First-principles data

formula & case & theory & remark & result \\
\hline
clean tungsten (110) surface & reaction CF3C2H4SH → C3H4F3S* + H* (by S-H scission), in-plane cell area 1.13 nm², pressure of the gas 10 Pa & transition-state theory on optB88-vdW//r2SCAN+rVV10 & r2SCAN+rVV10 missed its lab check on sticking probabilities; an upper limit; no saddle was found & log10 of the fraction of impinging molecules that react at 250 °C 0.0 \\
the gas-phase oxidative addition CuI + NH3 → CuH(NH2)I & - & transition-state theory with Eckart tunneling on ωB97M-V//ωB97X-D3(BJ) & this method missed its lab check on rates; needs a change of spin, so may be far slower; may be far slower at low pressure; the pair may be trapped as a complex; a path in another spin may be far faster & log10 of the per-collision reaction probability at 100 °C for the triplet pathway in the high-pressure limit -42.5; log10 of the per-collision reaction probability at 200 °C for the triplet pathway in the high-pressure limit -34.3; log10 of the per-collision reaction probability at 300 °C for the triplet pathway in the high-pressure limit -28.8; log10 of the per-collision reaction probability at 400 °C for the triplet pathway in the high-pressure limit -24.9 \\
clean ruthenium (0001) surface & reaction AlMe3 → AlCH3* + CH3* + CH3* (in which further bonds part too; AlMe3 = trimethylaluminium), in-plane cell area 1.01 nm², pressure of the gas 10 Pa & transition-state theory on r2SCAN+rVV10 & this method missed its lab check on sticking probabilities; an upper limit; no saddle was found & log10 of the fraction of impinging molecules that react at 250 °C 0.0 \\
the gas-phase protolysis Ti(CH3)Cl3 + HCl → TiCl4 + CH4 & - & transition-state theory with Eckart tunneling on ωB97M-V//ωB97X-D3(BJ) & this method missed its lab check on rates & log10 of the ratio of reaction rate to collision rate at 100 °C in the high-pressure limit -13.2; log10 of the ratio of reaction rate to collision rate at 200 °C in the high-pressure limit -11.3; log10 of the ratio of reaction rate to collision rate at 300 °C in the high-pressure limit -10.1; log10 of the ratio of reaction rate to collision rate at 400 °C in the high-pressure limit -9.2 \\
the gas-phase reaction HfI4 + cyclo[NHSiH2NHSiH2] → Hf(NHSiH2NHSiH2I)I3 & second reactant: a molecular model of a silazane ring of two Si; surface modeled: silicon nitride & transition-state theory with Eckart tunneling on ωB97M-V//ωB97X-D3(BJ) & not checked against measurements; a structure keeps a stray imaginary mode; overstated, as the saddle lies below the reactants & log10 of the ratio of reaction rate to collision rate at 100 °C in the high-pressure limit -3.7; log10 of the ratio of reaction rate to collision rate at 200 °C in the high-pressure limit -4.1; log10 of the ratio of reaction rate to collision rate at 300 °C in the high-pressure limit -4.4; log10 of the ratio of reaction rate to collision rate at 400 °C in the high-pressure limit -4.5 \\
the gas-phase addition MoO2F2 + SiH4 → MoH(O)(SiH3O)F2 & - & transition-state theory with Eckart tunneling on ωB97M-V//ωB97X-D3(BJ) & not checked against measurements; may be far slower at low pressure & log10 of the ratio of reaction rate to collision rate at 100 °C in the high-pressure limit -14.7; log10 of the ratio of reaction rate to collision rate at 200 °C in the high-pressure limit -12.5; log10 of the ratio of reaction rate to collision rate at 300 °C in the high-pressure limit -11.0; log10 of the ratio of reaction rate to collision rate at 400 °C in the high-pressure limit -9.9 \\
gas-phase ligand exchange Rh(acac)(cod) + Al(CH3)3 → Rh(CH3)(cod) + Al(acac)(CH3)2 & acac: acetylacetonate, cod: 1,5-cyclooctadiene & transition-state theory with Eckart tunneling on ωB97M-V//ωB97X-D3(BJ) & not checked against measurements; in ωB97M-V at 300 °C it's limited by collisions, so only an upper bound; one step's saddle wasn't found in DFT; overstated, as the saddle lies below the reactants & log10 of the ratio of reaction rate to collision rate at 100 °C in the high-pressure limit 0.0; log10 of the ratio of reaction rate to collision rate at 200 °C in the high-pressure limit 0.0; log10 of the ratio of reaction rate to collision rate at 300 °C in the high-pressure limit -0.3; log10 of the ratio of reaction rate to collision rate at 400 °C in the high-pressure limit -1.0 \\
addition reaction WOF$_4$ + H$_2$ → WH(OH)F$_4$ in the gas phase & - & transition-state theory with Eckart tunneling on ωB97M-V//ωB97X-D3(BJ) & not checked against measurements; may be far slower at low pressure & log10 of the ratio of reaction rate to collision rate at 100 °C in the high-pressure limit -29.6; log10 of the ratio of reaction rate to collision rate at 200 °C in the high-pressure limit -24.2; log10 of the ratio of reaction rate to collision rate at 300 °C in the high-pressure limit -20.6; log10 of the ratio of reaction rate to collision rate at 400 °C in the high-pressure limit -18.0 \\